compound; space group; system; method; result
HfSnGe2O8; Cmm2; +2.25% biaxial strain in the (001) plane, other dimensions held; PBEsol; "average nearest-neighbor distance ⟨dNN⟩ 1.944 Å; shortest Ge nearest-neighbour distance 1.911 Å; distance from germanium to the furthest atom in its first coordination sphere 2.013 Å"
Mg3Au3GaSb; R3m; lattice fixed to that of Ag3Au3GaSb; PBE; "average nearest-neighbor distance ⟨dNN⟩ 2.810 Å; average Mg-site bond length (first coordination sphere) 3.054 Å"